* the reaction Mo(N(CH3)2)4(g) + 2 Si2H6(g) → Mo(s) + 4 SiH3N(CH3)2(g): ωB97M-V with measured sublimation enthalpies (remark: this method missed its lab check) enthalpy change of the reaction at 298 K -4.20 eV
* the reaction Rh(acac)(cod)(g) + 53/2 O3(g) → Rh(s) + 13 CO2(g) + 7 H2(g) + 53/2 O2(g) + 5/2 H2O(g), acac: acetylacetonate, cod: 1,5-cyclooctadiene: ωB97M-V with measured sublimation enthalpies (remark: this method missed its lab check) enthalpy change of the reaction at 298 K -105.43 eV
* reaction Ru(tmm)(CO)3(g) + 11 O3(g) → Ru(s) + 7 CO2(g) + 3 H2(g) + 11 O2(g), tmm: trimethylenemethane: ωB97M-V with measured sublimation enthalpies (remark: this method missed its lab check) enthalpy change of the reaction at 298 K -45.27 eV